Computed values

CGa2NTi4 [P-3m1]
functional: r2SCAN meta-GGA
B0: 159 GPa

CoGaRh2 [P4/mmm]
functional: r2SCAN meta-GGA
B0: 216 GPa

C14H18Cl2N6O6Pd [P-1]
functional: r2SCAN+rVV10
B0: 13 GPa

InAlO3 [R-3]
functional: r2SCAN meta-GGA
B0: 210 GPa

PPrS [Pnma]
functional: r2SCAN meta-GGA
B0: 78 GPa

V3W4Mo [P4/mmm]
functional: r2SCAN meta-GGA
B0: 270 GPa

H2O4U [Cmce]
functional: r2SCAN+rVV10
B0: 66 GPa

Ag2BeSiTe4 [I-4]
functional: r2SCAN+rVV10
B0: 53 GPa